Simulation summary

zinc silicon nitride in R3m, +1.5% equibiaxial strain in (0001)
functional: PBEsol+D3(BJ)
theoretical electronic band gap: 0.6 eV